{"compound": "orthorhombic Sr3MgGeN4", "space_group": "Pnna, #52", "method": "DFT (r2SCAN)", "mean linear thermal expansion (1000 K) [ppm/K]": 12.1}
{"compound": "Ba2Zr7O16", "space_group": "R-3", "method": "DFT (r2SCAN)", "mean linear thermal expansion (1000 K) [ppm/K]": 9.0, "mean linear thermal expansion (1300 K) [ppm/K]": 9.1}
{"compound": "gamma-tellurium(IV) oxide", "method": "DFT (r2SCAN)", "mean linear thermal expansion (100 K) [ppm/K]": 11.5, "mean linear thermal expansion (200 K) [ppm/K]": 15.3, "mean linear thermal expansion (300 K) [ppm/K]": 16.9, "mean linear thermal expansion (400 K) [ppm/K]": 17.6, "mean linear thermal expansion (500 K) [ppm/K]": 18.0, "expt.": "TeO2 (amorphous): linear thermal expansion coefficient = 15.5 10⁻⁶/K"}
{"compound": "trigonal Bi2In4S9", "space_group": "P-3c1, #165", "method": "DFT (r2SCAN)", "mean linear thermal expansion (100 K) [ppm/K]": 6.2, "mean linear thermal expansion (200 K) [ppm/K]": 9.2, "mean linear thermal expansion (300 K) [ppm/K]": 10.1, "mean linear thermal expansion (400 K) [ppm/K]": 10.5, "mean linear thermal expansion (500 K) [ppm/K]": 10.6, "mean linear thermal expansion (700 K) [ppm/K]": 10.8}
{"compound": "orthorhombic perovskite scandium orthoaluminate", "method": "DFT (r2SCAN)", "mean linear thermal expansion (1000 K) [ppm/K]": 9.7, "mean linear thermal expansion (1300 K) [ppm/K]": 9.9}
{"compound": "orthorhombic calcium zirconium oxide", "method": "DFT (r2SCAN)", "mean linear thermal expansion (1000 K) [ppm/K]": 10.0, "mean linear thermal expansion (1300 K) [ppm/K]": 10.1}
{"compound": "cubic Co2MnGe", "space_group": "Fm-3m, #225", "method": "DFT (r2SCAN)", "mean linear thermal expansion (100 K) [ppm/K]": 5.0, "mean linear thermal expansion (200 K) [ppm/K]": 8.7, "mean linear thermal expansion (300 K) [ppm/K]": 9.8, "mean linear thermal expansion (400 K) [ppm/K]": 10.3, "mean linear thermal expansion (500 K) [ppm/K]": 10.5, "mean linear thermal expansion (700 K) [ppm/K]": 10.8}
{"compound": "Zr3GeO8", "space_group": "I-42m", "method": "DFT (r2SCAN)", "mean linear thermal expansion (200 K) [ppm/K]": 5.0, "mean linear thermal expansion (300 K) [ppm/K]": 6.4, "mean linear thermal expansion (400 K) [ppm/K]": 7.1, "mean linear thermal expansion (500 K) [ppm/K]": 7.5, "mean linear thermal expansion (700 K) [ppm/K]": 7.9, "mean linear thermal expansion (1000 K) [ppm/K]": 8.1}
{"compound": "cubic Si7C", "space_group": "P-43m, #215", "method": "DFT (r2SCAN)", "mean linear thermal expansion (1000 K) [ppm/K]": 5.0, "mean linear thermal expansion (1300 K) [ppm/K]": 5.1}
{"compound": "L12 ZrIr3", "space_group": "Pm-3m, #221", "method": "DFT (r2SCAN)", "mean linear thermal expansion (100 K) [ppm/K]": 4.9, "mean linear thermal expansion (200 K) [ppm/K]": 6.5, "mean linear thermal expansion (300 K) [ppm/K]": 6.9, "mean linear thermal expansion (400 K) [ppm/K]": 7.0, "mean linear thermal expansion (500 K) [ppm/K]": 7.1, "mean linear thermal expansion (700 K) [ppm/K]": 7.3}